DFT results

Crystal & System & Theory & Remark & Thermodynamically stable charge state with the Fermi level at the 4H-SiC CBM [e] \\
\hline
interstitial C near the interface of SiO2 on the polar faces of 4H-SiC & 2.1 Å into the amorphous SiO2 from interface 1, the Si face, (0001), of 4H-SiC against SiO2, bonded to 1 O at charge +2, bonded to 1 H + 1 O + 1 Si at charge -1 & HISS & one site in one model; shallow levels aren't counted; its rebonding leaves an atom further out short of a bond; the defect moves or rebonds away from this site; its depth differs with its charge & 0.00 \\